First-principles data

Calculations on an O vacancy holding one H in amorphous In-Mg oxide (In:Mg = 5:1) (mean over sites) with HSE06 hybrid DFT (remark: a learned potential made the glass; not checked against measurements; the RPA puts such levels lower in energy; only 6 of 12 sites gave a value; leaves out sites that trap nothing, so probably too deep for the whole film; some of its traps are shallow in r2SCAN, and may ionise in a larger cell) yield a transition level below conduction band (+1/-1) of -1.04 eV and a transition level below conduction band (+1/-1, after any downhill hop at each charge) of -1.15 eV.
With HSE06 (relaxed in HSE06), we obtain for a substitutional fluorine impurity (F_O) in amorphous InGaZnO<sub>4</sub> prepared by melt quenching at 3 K/ps (at an O site originally bonded to Zn at 2.02 Å, In at 2.07 Å, Zn at 2.10 Å, In at 2.12 Å) (remark: a learned potential made the glass; not checked against measurements; one site in one model; one of its charges may have a lower form; the ion has left its site, so it's more like an interstitial near a neutral vacancy; includes a lasting rearrangement of the glass) a transition level below conduction band (+1/-1) of -0.77 eV.